Computed values

Formula	System	Theory	Remark	Substitution energy (Sn taken from solid α-Sn, Si returned to solid Si) [eV]	Segregation energy (from the like site 4.6 Å deep, negative if this site is favored) [eV]
one tin atom incorporated substitutionally on the silicon sublattice of TiSi2 (C54 phase) 0.5 Å below the Si/Ti-terminated (131) surface	unit cell with a < b < c	RPBE on rescaled rev-vdW-DF2 geometries	the same calculation in rev-vdW-DF2 missed its lab check on pure metals	0.44	-0.99